* monoclinic WAs2 (C2/m), substitutional gold on the tungsten site (AuW), 1 of 12 replaced: r2SCAN-L DOS within ~0.4 eV of EF 0.427 states/eV per atom
* tetragonal HfNbZn2 (P4/mmm), substitutional scandium on the hafnium site (ScHf), 1 of 8 replaced: r2SCAN unit-cell parameter a 4.148 angstrom, lattice parameter c 3.896 angstrom, average distance from the impurity site to the 12 nearest atoms 2.876 angstrom, change in average atomic volume 0.101 %